DFT results

Formula & Symmetry & System & Theory & E_surf [J m-2] \\
\hline
(11-20)-oriented TaNbC2 surface & P-6m2, no. 187 & 7.4 Å thick layer & PBE & 2.28 \\